DFT results

[r2SCAN meta-GGA] trigonal GaScNAs in P3m1: mean electron mass = 0.67 electron masses
[r2SCAN meta-GGA] orthorhombic KBiTi2O6 in Pmm2 (remark: doubtful): mean electron mass = 1.86 electron masses